Calculated properties

1. Al4Pd2YBa in Amm2, #38: DFT-r2SCAN density 5.197 g/cm3, mean nearest-neighbor separation 2.663 angstrom, cell length a 7.335 angstrom, length of lattice vector b 4.220 angstrom, c-axis length 11.29 angstrom, Y-site bond distance averaged over the first neighbor shell 3.028 angstrom
2. Cu2OSe in Cc: DFT-r2SCAN density 6.173 g/cm3, mean nearest-neighbor separation 2.037 angstrom, angle β between the conventional lattice vectors a and c 123.2 deg, mean distance between the copper site and the 2 closest atoms 1.937 angstrom
3. TiMo5 in Cmmm: DFT-r2SCAN density 9.348 g/cm3, mean nearest-neighbor separation 2.693 angstrom, cell length a 3.150 angstrom, length of lattice vector b 13.38 angstrom, c-axis length 4.448 angstrom, mean distance between the titanium site and the 8 closest atoms 2.745 angstrom
4. PtZrSi in F-43m, #216: DFT-r2SCAN density 9.169 g/cm3, mean nearest-neighbor separation 2.644 angstrom, cell length a 6.107 angstrom, mean distance between the silicon site and the 4 closest atoms 2.644 angstrom
5. In4AsPBi2 in I-4, #82: DFT-r2SCAN density 6.324 g/cm3, mean nearest-neighbor separation 2.676 angstrom, cell length a 6.392 angstrom, c-axis length 12.64 angstrom, mean separation ⟨d⟩ between arsenic and its 4 closest neighbors 2.665 angstrom, mean separation ⟨d⟩ between phosphorus and its 4 closest neighbors 2.588 angstrom
6. RbK3F8 in Immm, #71: DFT-r2SCAN density 2.903 g/cm3, mean nearest-neighbor separation 2.212 angstrom, cell length a 5.257 angstrom, length of lattice vector b 7.375 angstrom, c-axis length 10.47 angstrom, mean separation ⟨d⟩ between rubidium and its 10 closest neighbors 2.823 angstrom
7. PbCdCu2S2Se2 in Fmm2, #42: DFT-r2SCAN density 5.861 g/cm3, mean nearest-neighbor separation 2.403 angstrom, cell length a 8.129 angstrom, length of lattice vector b 8.174 angstrom, c-axis length 11.41 angstrom, mean distance between the lead site and the 4 closest atoms 2.659 angstrom
8. Ni2Ce3O6 in I4/mmm, #139: DFT-PBEsol density 7.746 g/cm3, mean nearest-neighbor separation 2.121 angstrom, cell length a 3.854 angstrom, c-axis length 18.29 angstrom, Ce-site bond distance averaged over the first neighbor shell 2.401 angstrom
9. Ga3InTe4I4 in P1, #1: rVV10 density 5.062 g/cm3, mean nearest-neighbor separation 2.657 angstrom, cell length a 8.125 angstrom, length of lattice vector b 8.246 angstrom, c-axis length 8.515 angstrom, mean separation ⟨d⟩ between indium and its 4 closest neighbors 2.845 angstrom
10. Al3MoTi4 in I4/mmm, #139: DFT-r2SCAN density 4.796 g/cm3, mean nearest-neighbor separation 2.724 angstrom, cell length a 4.416 angstrom, c-axis length 13.08 angstrom, mean distance between the titanium site and the 14 closest atoms 2.930 angstrom
11. ScAsS3Se in P1, #1: DFT-r2SCAN density 3.250 g/cm3, mean nearest-neighbor separation 2.248 angstrom, cell length a 5.452 angstrom, length of lattice vector b 5.598 angstrom, c-axis length 6.226 angstrom, mean distance between the scandium site and the 4 closest atoms 2.607 angstrom
12. LiScIrAs in F-43m: DFT-r2SCAN density 8.865 g/cm3, mean nearest-neighbor separation 2.687 angstrom, cell length a 6.206 angstrom, mean distance between the arsenic site and the 8 closest atoms 2.687 angstrom
13. magnesium metavanadate in C2/m, #12: DFT-r2SCAN (remark: doubtful: the cells may differ in a second way, such as a distortion that only some of them made, so their differences needn't come from the stated change) density 3.164 g/cm3
14. AuAgBa2O4 in C2/m, #12: DFT-PBEsol density 7.687 g/cm3, mean nearest-neighbor separation 2.190 angstrom, cell length a 7.577 angstrom, length of lattice vector b 9.664 angstrom, c-axis length 3.797 angstrom, angle β between the conventional lattice vectors a and c 90.79 deg
15. Cs2SrSn2Se2S2 in C2/m: DFT-HSE06 density 4.353 g/cm3, mean nearest-neighbor separation 2.879 angstrom, cell length a 18.69 angstrom, length of lattice vector b 4.165 angstrom, c-axis length 8.777 angstrom, angle β between the conventional lattice vectors a and c 114.8 deg
16. Mn2SrAs2 in P-3m1, #164: DFT-PBEsol (remark: not the ground state) density 5.914 g/cm3, mean nearest-neighbor separation 2.500 angstrom, cell length a 3.940 angstrom, c-axis length 7.254 angstrom, mean distance between the arsenic site and the 4 closest atoms 2.391 angstrom